First-principles data

PBEsol gives Hg₂Cd₂PbSe₅ [P1] a lattice constant a of 4.359 angstrom, a b of 6.175 angstrom and a unit-cell parameter c of 11.80 angstrom.
r2SCAN predicts that a Si(Ga) center in L12 GaFe₃ (1 of 8 replaced) has a lattice constant a of 3.632 angstrom, a mean dopant–neighbour distance over the 12 closest atoms of 2.546 angstrom and a change in cell volume per atom of -0.746 %.
HSE06 predicts that a N(O) center (site 1 of 3) in silica [Pnnm] (N doping level: 3.12%) has a lattice constant a of 5.054 angstrom, a b of 8.898 angstrom, a unit-cell parameter c of 8.680 angstrom, a mean dopant–neighbour distance over the 2 closest atoms of 1.705 angstrom and a change in cell volume per atom of 0.555 %.
r2SCAN predicts that SnPdScLi [F-43m] has a lattice constant a of 6.494 angstrom.